formula; symmetry; system; theory; calculated bandgap [eV]; measured
Sr₂CdPbS₄; P2/m; -; DD-r2SCANH; 2.77; -
ordered In₀.₈Al₀.₂P₀.₂As₀.₈; I-4m2; -; DFT-HSE06; 0.95; -
CsLi₂Sb; Fm-3m; -; DFT-PBEsol; 0.68; -
zinc-blende Si₀.₅Ge₀.₅; -; -; evGW0@PBEsol; 1.09; Si0.5Ge0.5 (alloy, amorphous): optical gap = 1.45 eV (film, hydrogenated a-Si,Ge:H, about 50 at.% Ge, glow discharge, Tauc plot)
Ba₂OTe; P4/nmm; -; CAM-B3LYP; 5.39; optical gap = 3.0 eV (approximate value)
L12 FePd3; Pm-3m; -; MS-PBEl; 0.00; band gap = 0 eV (a metal, no gap)
SrBi2O4; C2/m; -; HSE06+D3(BJ); 3.72; -
Sc2InAlN4; C2/m; -; rSCAN; 1.98; -
Ta₄Nb₄MnFe; Cmmm; +2.4% uniaxial strain along [010], other dimensions held; DFT-PBEsol; 0.00; -
SrLi₂Te₂; I4/mmm; -; DFT-HSE06; 2.43; -
zinc silicon diarsenide; R3m; -2% biaxial strain in the (11-20) plane; DFT-HSE06; 0.00; unstrained ZnSiAs2 (chalcopyrite, I-42d): band gap = 1.74 eV (298 K, pseudodirect)
ilmenite-type ZnTiO3; R-3; +0.75% uniaxial strain along [0001]; rev-vdW-DF2; 3.06; unstrained ZnTiO3 (R-3): band gap = 3.1 eV